DFT-LDA predicts that Zn-Si co-doped h-BN-like AlN (16.7% Zn, 16.7% Si of cation sites), constrained to be planar (clamped to the wurtzite phase's (0001) plane at -2% biaxial strain, one quasi-random Al32Zn8Si8N48 cell) (remark: not checked against measurements) has an energy relative to the wurtzite film of 620.7 meV per formula unit. r2SCAN meta-GGA predicts that Zn-Hf co-doped h-BN-like AlN (8.33% Zn, 8.33% Hf of cation sites), constrained to be planar (clamped to the wurtzite phase's (0001) plane at 0% biaxial strain, one quasi-random Al40Zn4Hf4N48 cell) (remark: not checked against measurements) has an energy relative to the wurtzite film of 362.4 meV per formula unit. HSE06 on r2SCAN+rVV10 geometries predicts that Zn-Ti co-doped h-BN-like GaN (8.33% Zn, 8.33% Ti of cation sites), constrained to be planar (clamped to the wurtzite phase's (0001) plane at 0% biaxial strain, one quasi-random Ga40Zn4Ti4N48 cell) (remark: not checked against measurements) has an energy relative to the wurtzite film of 471.7 meV per formula unit. HSE06 on r2SCAN+rVV10 geometries predicts that Ca-Si co-doped h-BN-like GaN (8.33% Ca, 8.33% Si of cation sites), constrained to be planar (clamped to the wurtzite phase's (0001) plane at -2% biaxial strain, one quasi-random Ga40Ca4Si4N48 cell) (remark: not checked against measurements) has an energy relative to the wurtzite film of 629.7 meV per formula unit. r2SCAN+rVV10 predicts that held-flat layered hexagonal AlN with 6.25% O substituting on the anion sublattice and 2.08% charge-compensating vacancies on the cation sublattice (clamped to the wurtzite phase's (0001) plane at +1% biaxial strain, Al47N45O3 cell) (remark: not checked against measurements) has an energy relative to the wurtzite film of 330.2 meV per formula unit. r2SCAN+rVV10 gives Mg-Hf co-doped h-BN-like AlN (16.7% Mg, 16.7% Hf of cation sites), constrained to be planar (clamped to the wurtzite phase's (0001) plane at -2% biaxial strain, one quasi-random Al32Mg8Hf8N48 cell) (remark: not checked against measurements) an energy relative to the wurtzite film of 400.9 meV per formula unit. r2SCAN+rVV10 predicts that Ca-Zr co-doped h-BN-like AlN (8.33% Ca, 8.33% Zr of cation sites), constrained to be planar (clamped to the wurtzite phase's (0001) plane at -3% biaxial strain, one quasi-random Al40Ca4Zr4N48 cell) (remark: not checked against measurements) has an energy relative to the wurtzite film of 581.2 meV per formula unit. HSE06 on r2SCAN+rVV10 geometries gives layered hexagonal Al0.67Sc0.33N doped with 16.7 cat% Y, held flat (clamped to the wurtzite phase's (0001) plane at 0% biaxial strain, one quasi-random Al24Sc16Y8N48 cell) (remark: not checked against measurements) an energy relative to the wurtzite film of 172.3 meV per formula unit. HSE06 on r2SCAN+rVV10 geometries gives layered hexagonal ZnO doped with 25 cat% Be, held flat (clamped to the wurtzite phase's (0001) plane at +1% biaxial strain, one quasi-random Zn36Be12O48 cell) (remark: not checked against measurements) an energy relative to the wurtzite film of 208.3 meV per formula unit. HSE06 on r2SCAN+rVV10 geometries predicts that layered hexagonal (held flat) AlN with Y on 33.3% of the cation sites (clamped to the wurtzite phase's (0001) plane at +3% biaxial strain, one quasi-random Al32Y16N48 cell) (remark: not checked against measurements) has an energy relative to the wurtzite film of 187.9 meV per formula unit. DFT-LDA predicts that layered hexagonal (held flat) AlN with Mg on 8.33% of the cation sites and Zr on 8.33% of the cation sites (clamped to the wurtzite phase's (0001) plane at -1% biaxial strain, one quasi-random Al40Mg4Zr4N48 cell) (remark: not checked against measurements) has an energy relative to the wurtzite film of 364.8 meV per formula unit. DFT-LDA predicts that layered hexagonal (held flat) AlN with Ca on 8.33% of the cation sites and Hf on 8.33% of the cation sites (clamped to the wurtzite phase's (0001) plane at +1% biaxial strain, one quasi-random Al40Ca4Hf4N48 cell) (remark: not checked against measurements) has an energy relative to the wurtzite film of 257.7 meV per formula unit. r2SCAN+rVV10 predicts that layered hexagonal (held flat) GaN with Mg on 8.33% of the cation sites and Hf on 8.33% of the cation sites (clamped to the wurtzite phase's (0001) plane at 0% biaxial strain, one quasi-random Ga40Mg4Hf4N48 cell) (remark: not checked against measurements) has an energy relative to the wurtzite film of 439.2 meV per formula unit. DFT-LDA predicts that Al0.75Sc0.25N, layered hexagonal, buckling suppressed by constraint, Hf dopant on 6.25% and compensating V_cation on 2.08% of cation sites (clamped to the wurtzite phase's (0001) plane at -1% biaxial strain, one quasi-random Al32Sc12Hf3N48 cell) (remark: not checked against measurements) has an energy relative to the wurtzite film of 208.8 meV per formula unit.